Calculated properties

The neutral N vacancy (site 2 of 2) in TaWN (P31m) (27-site supercell) was studied in r²SCAN, where its density of states N(E) averaged over approximately EF ± 0.4 eV equals 0.495 states/eV per atom.
Within OFR2, Ti2NbCN2 (I4/mmm) is found to have a density of states N(E) averaged over approximately EF ± 0.4 eV of 0.385 states/eV per atom.
Within optB86b-vdW, a Hf-for-Y substitution in MgYScAl (F-43m) (1 out of 8) is found to have a density of states N(E) averaged over approximately EF ± 0.4 eV of 0.672 states/eV per atom.
Within rev-vdW-DF2, La3Rh2In3 (P31m) is found to have a density of states N(E) averaged over approximately EF ± 0.4 eV of 0.737 states/eV per atom.
HfCu2 (P6/mmm) was studied in r²SCAN, where its density of states N(E) averaged over approximately EF ± 0.4 eV equals 0.506 states/eV per atom.
A Cd-for-Al substitution in Sc2Co3Al (R-3m) (1 out of 4) was studied in BLYP, where its density of states N(E) averaged over approximately EF ± 0.4 eV equals 1.201 states/eV per atom, its electron spin polarization in an energy window around EF equals -41.15 %, its net magnetic moment of the simulation cell (spin only) equals 11.49 μ_B and its largest atomic spin magnetic moment equals 1.157 μ_B.
A Ge-for-Si substitution in Sr2RuRhSi2 (P-4m2) (25% Ge doping) was studied in LDA, where its density of states N(E) averaged over approximately EF ± 0.4 eV equals 0.514 states/eV per atom.
Pd8Al15Co (F-43m) was studied in TPSS, where its density of states N(E) averaged over approximately EF ± 0.4 eV equals 0.468 states/eV per atom, its electron spin polarization in an energy window around EF equals -16.25 % and its largest atomic spin magnetic moment equals 1.412 μ_B.
Within PBEsol, an Ag-for-Al substitution in Heusler NbRu2Al (1 out of 8) is found to have a density of states N(E) averaged over approximately EF ± 0.4 eV of 0.386 states/eV per atom.
Within PBEsol, the neutral H interstitial in Ta4VCrC4 (R-3m) (40-site supercell) is found to have a density of states N(E) averaged over approximately EF ± 0.4 eV of 0.513 states/eV per atom, an electron spin polarization in an energy window around EF of 29.46 %, a net magnetic moment of the simulation cell (spin only) of 5.89 μ_B and a largest atomic spin magnetic moment of 1.394 μ_B.
An Ag-for-Au substitution in Zr2AuAl2 (P4/mbm) (1 out of 8) was studied in N12, where its density of states N(E) averaged over approximately EF ± 0.4 eV equals 0.453 states/eV per atom.
Within PBEsol, a Mn-for-Co substitution in Ir7Co (Fm-3m) (1 out of 4) (remark: doubtful) is found to have a density of states N(E) averaged over approximately EF ± 0.4 eV of 0.996 states/eV per atom, an electron spin polarization in an energy window around EF of -2.17 %, a net magnetic moment of the simulation cell (spin only) of 5.546 μ_B and a largest atomic spin magnetic moment of 2.656 μ_B.